Calculated properties

| formula | case | functional | remark | N_contacts/A for N(film)–Pt(electrode) [per nm²] | shortest contact distance between film N and electrode Pt atoms [Å] | average N–Pt contact length (N in the film, Pt in the electrode) [Å] | N_contacts/A for Al(film)–Pt(electrode) [per nm²] | shortest contact distance between film Al and electrode Pt atoms [Å] | average Al–Pt contact length (Al in the film, Pt in the electrode) [Å] |
|---|---|---|---|---|---|---|---|---|---|
| Pt(111)/wz-Al0.67Sc0.33N(0001)/Pt(111) heterostructure under short-circuit conditions | 8 cation planes thick, ordered alloy with zigzag chains of the rarer cation, fcc Pt strained to fit the film, abrupt single-domain model, with 2/3 N added for each outermost cation at its top interface, polarized away from the top interface, at the interface that the polarization points away from | r²SCAN+rVV10 | not checked against measurements; an electrode reconstructed | 25.3 | 1.92 | 2.03 | 3.6 | 2.99 | 2.99 |